r²SCAN ΔSCF on r²SCAN+rVV10 geometries gives a surface Ru atom (bonded to 9 Ru, and to Cl of the adsorbate; level with the adsorbate-free surface's top heavy atom; one of 3 alike) beside reacted AlMeCl2 (split into CH3AlCl (on Ru) and Cl (on Ru)) on bare Ru(0001) (coverage 0.99 per nm²) (remark: its lab check passed, but had no case like this; other products may be lower) a Ru 3d5/2 binding energy (referenced to the Fermi level, calibrated to one measured line) of 279.74 eV, a Ru 3d5/2 chemical shift referenced to the substrate's own Ru 3d5/2 line of -0.26 eV, an initial-state contribution to the Ru 3d5/2 core-level shift relative to the substrate peak of -0.20 eV and a final-state (screening) contribution to the Ru 3d5/2 binding energy shift from the substrate line of -0.06 eV.
PBEsol ΔSCF on r²SCAN+rVV10 geometries predicts that a surface Ru atom (bonded to 6 Al and 4 Ru, and to 2 C and Ni of the adsorbate; 0.2 Å above the adsorbate-free surface's top heavy atom; one of 2 alike) beside intact adsorbed NiCp2 on bare RuAl(110) surface (coverage 1.00 per nm²) (remark: its lab check passed, but had no case like this; partly dissociated, with a bond stretched by over 18%; its calibration, in a metal, may not carry over) has a Ru 3d5/2 binding energy (referenced to the Fermi level, calibrated to one measured line) of 279.05 eV.